LDA run on ordered Sn0.5Ge0.5S2 in P-42c finished: formation enthalpy = -0.4 eV per atom
BEEF-vdW run on InAl3As3Bi in P3m1 finished: formation enthalpy = -0.2 eV per atom
RPA@r2SCAN run on epsilon-TaN in P-62m finished: formation enthalpy = -1.3 eV per atom [lab value: TaN (hexagonal): formation enthalpy -251 kJ/mol, or -1.3 eV/atom (298 K)]
RPA@r2SCAN run on YInSe2 in R3m finished: formation enthalpy = -1.5 eV per atom
r2SCAN+SOC run on PbGeSi6 in Cm finished: formation enthalpy = 0.2 eV per atom
r²SCAN run on Ca2Au2CoNiP4 in C222 finished: formation enthalpy = -0.5 eV per atom
r²SCAN run on BaMgBiH in P3m1 finished: formation enthalpy = -0.8 eV per atom
HSE06+D3(BJ) run on ZnAsS3 in C2/m finished: formation enthalpy = -0.4 eV per atom
LDA run on Ca4PdZn in P4/mmm finished: formation enthalpy = -0.3 eV per atom
RPA@r2SCAN run on Sc2C in R-3m finished: formation enthalpy = -0.6 eV per atom
LAK run on Sr3AsClBr2 in P4/mmm finished: formation enthalpy = -2.2 eV per atom
HSE06 run on Na2InGaS4 in I-42m finished: formation enthalpy = -1.0 eV per atom
r2SCAN+D3(BJ) run on NbSnPtS6 in P3m1 finished: formation enthalpy = -0.8 eV per atom
PET-OMAD-S (machine-learned potential) run on AuGaSnS4 in I-4 finished: formation enthalpy = -0.4 eV per atom
HSE06 run on AgInGa4Te3SSe4 in Cm finished: formation enthalpy = -0.5 eV per atom
RPA@r2SCAN run on HfSnO in P3m1 finished: formation enthalpy = -1.6 eV per atom